Ti4AlSn (C2/m)
functional: DFT (LDA)
N(E) within ~0.2 eV of EF: 0.815 states/eV per atom

SrMgAu5 (I-4m2)
functional: r2SCAN+D4
N(E) within ~0.2 eV of EF: 0.346 states/eV per atom

FeNi2Cu (P4/mmm)
functional: DFT-r2SCAN
N(E) within ~0.2 eV of EF: 0.625 states/eV per atom
average band velocity magnitude at EF: 4.667 10⁵ m/s
near-EF spin polarization: -55.06 %
maximum atom-resolved spin moment: 2.991 μB

LaAuAl (P-62m)
functional: r2SCAN+rVV10+SOC
N(E) within ~0.2 eV of EF: 0.419 states/eV per atom

BaInGa3 (I-4m2)
functional: DFT-r2SCAN
N(E) within ~0.2 eV of EF: 0.215 states/eV per atom

Mn2As (P4/nmm), uniaxial strain ε = +2% along [100]
functional: DFT-r2SCAN
N(E) within ~0.2 eV of EF: 0.522 states/eV per atom
near-EF spin polarization: -11.39 %
maximum atom-resolved spin moment: 4.027 μB
experimental value: unstrained Mn2As (tetragonal, P4/nmm): ordered moment = 3.7 μB (powder, for Mn, Mn(I) site, neutron diffraction)

VNi6In (P4/mmm)
functional: BEEF-vdW
N(E) within ~0.2 eV of EF: 0.374 states/eV per atom

AlB2-type ZrB2, +6.75% shear deformation between [11-20] and [1-100]
functional: DFT-HSE06
N(E) within ~0.2 eV of EF: 0.082 states/eV per atom
total energy per atom referenced to zero strain: 40.67 meV per atom
τ: 18.87 GPa

Ga3AlAs2N2 (Cmm2)
functional: DFT-HSE06
N(E) within ~0.2 eV of EF: 0.052 states/eV per atom

Y2Zn6In (P-3m1)
functional: DFT-HSE06
N(E) within ~0.2 eV of EF: 0.492 states/eV per atom

TiCuIn (P63/mmc)
functional: vdW-DF-C09
N(E) within ~0.2 eV of EF: 0.888 states/eV per atom

Li3BiTe4 (Cmmm)
functional: TM
N(E) within ~0.2 eV of EF: 0.197 states/eV per atom

BaMnPF (P4/nmm)
functional: DFT (LDA)
N(E) within ~0.2 eV of EF: 0.715 states/eV per atom
near-EF spin polarization: 5.36 %
maximum atom-resolved spin moment: 3.295 μB

Ca2ZnNi2 (Immm)
functional: DFT (LDA)
N(E) within ~0.2 eV of EF: 0.509 states/eV per atom

PdRh3 (P4/mmm)
functional: DFT-r2SCAN
N(E) within ~0.2 eV of EF: 1.400 states/eV per atom
average band velocity magnitude at EF: 3.658 10⁵ m/s
unscreened plasma energy averaged over polarisation directions: 7.361 eV
ħω_p,ab: 7.655 eV
free-carrier plasma energy in the c direction: 6.734 eV
orientation-averaged ρλ product: 4.500 10⁻¹⁶ Ω m²

CuNiSb (F-43m)
functional: DFT-r2SCAN
N(E) within ~0.2 eV of EF: 0.472 states/eV per atom
average band velocity magnitude at EF: 8.488 10⁵ m/s
unscreened plasma energy averaged over polarisation directions: 7.436 eV
orientation-averaged ρλ product: 7.536 10⁻¹⁶ Ω m²

Zr4C5 (I4/m)
functional: DFT-r2SCAN
N(E) within ~0.2 eV of EF: 0.428 states/eV per atom

CuPtAl2 (Pmmm), on the lattice of IrPtAl2
functional: r2SCAN+SOC
N(E) within ~0.2 eV of EF: 0.299 states/eV per atom
average band velocity magnitude at EF: 7.703 10⁵ m/s

TaRu3B (Pm-3m)
functional: DFT-HSE06
N(E) within ~0.2 eV of EF: 0.189 states/eV per atom

Mg4PdSn (I422), on the lattice of Mg4PdAl
functional: DFT-r2SCAN
N(E) within ~0.2 eV of EF: 0.381 states/eV per atom

Cu2ZnSnSe3Te (Cm)
functional: TM
N(E) within ~0.2 eV of EF: 0.055 states/eV per atom

Ba2Zn3 (Immm)
functional: DFT-r2SCAN
N(E) within ~0.2 eV of EF: 0.613 states/eV per atom
unscreened plasma energy averaged over polarisation directions: 3.284 eV
orientation-averaged ρλ product: 23.10 10⁻¹⁶ Ω m²

Cu2ZnSnS4 (P-42m)
functional: rVV10
N(E) within ~0.2 eV of EF: 0.118 states/eV per atom

PbGeTe4 (I422)
functional: DFT (LDA)
N(E) within ~0.2 eV of EF: 0.237 states/eV per atom

TaMo3 (Immm), +4.5% shear deformation between [010] and [001]
functional: DFT-PBEsol
N(E) within ~0.2 eV of EF: 0.479 states/eV per atom
average band velocity magnitude at EF: 7.306 10⁵ m/s
total energy per atom referenced to zero strain: 14.99 meV per atom
τ: 6.771 GPa

ScMoV4 (F-43m)
functional: r2SCAN+rVV10
N(E) within ~0.2 eV of EF: 1.907 states/eV per atom

CaLaPdZn2 (Imm2)
functional: r2SCAN+SOC
N(E) within ~0.2 eV of EF: 0.646 states/eV per atom

Fe3Al2Pb (P-6m2)
functional: DFT-PBEsol
N(E) within ~0.2 eV of EF: 0.423 states/eV per atom
near-EF spin polarization: -25.30 %
GH: 68.01 GPa
E_VRH: 173.2 GPa
single-crystal elastic constant C11: 233.2 GPa
single-crystal elastic constant C12: 106.7 GPa

TaVWRu (P4mm)
functional: DFT (LDA)
N(E) within ~0.2 eV of EF: 0.515 states/eV per atom
average band velocity magnitude at EF: 3.400 10⁵ m/s

A15 V3Ge (Pm-3n)
functional: GAM
N(E) within ~0.2 eV of EF: 1.498 states/eV per atom

Ti2NiB2 (P4/mbm), lattice parameters set to Ti2RuB2 values
functional: optB86b-vdW
N(E) within ~0.2 eV of EF: 0.895 states/eV per atom

RhB (P63/mmc)
functional: DFT (LDA)
N(E) within ~0.2 eV of EF: 0.128 states/eV per atom